Simulation summary

| Compound | Symmetry | Case | Method | Remark | Result |
|---|---|---|---|---|---|
| gallium phosphide | F-43m | O_P substitutional defect in the P core of a pure-edge Lomer dislocation, Burgers vector 1/2⟨110⟩, line along ⟨110⟩, glide plane (001), core structure: 5/7 ring, one defect per 15.4 Å of line | r2SCAN meta-GGA | this method missed its lab check in Si; the crystal between the cell's cores is strongly sheared | segregation energy to the dislocation for charge state 0, sign chosen so that positive means attraction 1.39 eV |
| platinum | Fm-3m | Sn_Pt at the 60° 1/2⟨110⟩ dislocation, Burgers vector 1/2⟨110⟩, line along ⟨110⟩, glide plane (111), one defect per 8.3 Å of line | RPBE on PBEsol geometries | the same calculation in r2SCAN missed its lab check in other metals | dislocation binding energy E_b (E_b > 0 means attraction) 0.47 eV |